At the r2SCAN+D3(BJ) level, CO2-III shows a ΔE (vs. P42/mnm phase) of -0.49 meV/atom.

According to PBEsol, monoclinic RuNaO3 [#11] has a D(E) averaged from about 0.2 eV below to about 0.2 eV above E_F of 0.545 states/eV per atom and a maximum local spin moment of 0.538 μ_B.